IrSr2 (Fm-3m), (331) facet by DFT-r2SCAN → surface energy 0.6 J/m²